Computed values

trigonal Al1 In1 Mo2 O8 in No. 164 by HSE12s → calculated Eg (direct) 4.091 eV